low quartz (SiO₂), Al_Si-Sn_Si complex, spin magnetic moments of 1 and 0 μB in charge states 0 and -1, respectively | DD-r²SCAN (remark: the pair isn't bound at some charges) | acceptor level (0/-1) above Ev 3.28 eV | acceptor level (0/-1) below Ec 7.30 eV